Computed values

r2SCAN+rVV10 predicts that a surface O atom (bonded to 3 Ir; level with the surface's top heavy atom; one of 4 alike) of 0.25 ML O(fcc)/Ir(111)-(2×2) has a length of the shortest oxygen–iridium bond of 2.02 angstrom and a maximum bond distance r_max(O–Ir) of 2.03 angstrom.